Simulation summary

According to PET-MAD (on structures that it relaxed, not DFT), the (111) surface plane of cubic Laves phase Au2Bi has a dissociative adsorption barrier of gas-phase H2O (MLIP, on MLIP-relaxed structures) of 1.27 eV and a dissociation barrier of adsorbed H2O (MLIP, on MLIP-relaxed structures) of 1.51 eV.
At the PET-MAD (on structures that it relaxed, not DFT) level, the (210) surface of TiP2 (Pnma) shows a dissociative adsorption barrier of gas-phase H2O (MLIP, on MLIP-relaxed structures) of 0.00 eV and a dissociation barrier of adsorbed H2O (MLIP, on MLIP-relaxed structures) of 0.57 eV.
At the PET-MAD (on structures that it relaxed, not DFT) level, the (210) surface plane of orthorhombic RuRhP (Pnma) shows a dissociative adsorption barrier of gas-phase H2O (MLIP, on MLIP-relaxed structures) of 0.00 eV and a dissociation barrier of adsorbed H2O (MLIP, on MLIP-relaxed structures) of 0.69 eV.
According to PET-MAD (on structures that it relaxed, not DFT), the (001) surface plane of orthorhombic CoNi3B4 (Amm2) has a dissociative adsorption barrier of gas-phase H2O (MLIP, on MLIP-relaxed structures) of 0.69 eV and a dissociation barrier of adsorbed H2O (MLIP, on MLIP-relaxed structures) of 1.22 eV.
At the PET-MAD (on structures that it relaxed, not DFT) level, the (31-1) surface plane of monoclinic Pt9Au (C2/m) shows a dissociative adsorption barrier of gas-phase H2O (MLIP, on MLIP-relaxed structures) of 0.49 eV and a dissociation barrier of adsorbed H2O (MLIP, on MLIP-relaxed structures) of 0.89 eV.
At the PET-MAD (on structures that it relaxed, not DFT) level, the (210) surface plane of orthorhombic Ru2P (diruthenium phosphide) (Pnma) shows a dissociative adsorption barrier of gas-phase H2O (MLIP, on MLIP-relaxed structures) of 0.03 eV and a dissociation barrier of adsorbed H2O (MLIP, on MLIP-relaxed structures) of 0.70 eV.